PBEsol on r2SCAN+rVV10 geometries gives a vacuum-separated Hf$_{0.5}$Zr$_{0.5}$O$_2$ (110) slab containing 6 cation planes and constructed from the tetragonal structure (space group P42/nmc) (Miller indices referred to a 3.6 × 3.6 × 5.2 Å cell, alternating Hf and Zr planes, 1 HF adsorbed per 26 Å² cell on each surface) (remark: not checked against measurements; it may have no barrier to the lower form; only metastable) a surface energy (mean of both faces, relative to the crystal and free HF at 0 K) of 0.48 J/m², an energy relative to the bulk monoclinic (P21/c) phase and free HF at 0 K of 236.5 meV per cation and an energy change from the bare film (per HF taken up, negative if favorable) of -2.270 eV.